Calculated properties

Q: What does r²SCAN with a full core hole give for an O atom (neighbours Ga at 1.89 Å (which has 4 O), Zn at 1.96 Å (4 O), Zn at 1.99 Å (4 O), Zn at 2.00 Å (4 O)) in amorphous-phase InGaZnO₄ (defect-free, quenched sample 6, 1 eV broadening, energy scale calibrated to ZnO's measured peak) (remark: not checked against measurements; a learned potential made the glass)?
A: The cross section at the 1st of 2 maxima in the O K-edge NEXAFS spectrum is 1.36 Mb and the σ_peak (O K-edge, 2nd of 2 peaks) is 0.47 Mb.